Simulation summary

## H (space group P63/mmc), at 2 GPa
HSE06+D3 results
remark: without LO-TO splitting
top optical phonon: 4411 cm-1

## GdTaO4 (space group P2/c)
PBEsol+SOC results
largest spin moment on one atom: 6.742 μB
largest orbital moment on one atom, in size: 0.015 μB

## Nb1 Pd10 Ta1 (space group C2/m)
PET-OMat-S (machine-learned potential) results
remark: without LO-TO splitting
top optical phonon: 214 cm-1

## KBr2 (space group C2/m), +3% biaxial strain in the (100) plane
hybrid DFT (HSE06) results
calculated smallest direct gap: 3.398 eV
energy relative to the unstrained cell: 2.369 meV/atom
mean in-plane stress, positive in tension: 0.361 GPa

## Sc3Sb2Te (space group P-3m1)
HSE12 results
density of states within about 0.2 eV of the Fermi level: 0.292 states/eV per atom

## Ga3 Ti1 V2 (space group Cmmm), under uniaxial strain of -2.4% in the [010] direction
PET-OMAD-S (machine-learned potential) results
volume: 14.0 Å³/atom

## Ge1 O5 Sc2 (space group Cmc21)
DFT (PBEsol) results
calculated band gap: 3.42 eV

## ZrVW2 (space group P4/mmm)
SevenNet-l3i5 (machine-learned potential) results
remark: doubtful: it relaxed to a cell whose proportions differ from the given one's by over 8%
shear modulus (Hill average): 38.72 GPa
Young's modulus (Hill average): 108.7 GPa
elastic constant C11: 249.9 GPa
elastic constant C12: 176.9 GPa
elastic constant C13: 172.0 GPa
elastic constant C33: 190.0 GPa